At the r2SCAN+SOC level, a Sr_In^{0} center (site 1 of 5) in SrIrIn6 in Pmma (32-atom supercell, referenced to the pure elements) (remark: doubtful: it includes the strain energy of another functional's geometry) shows a formation energy of 0.78 eV.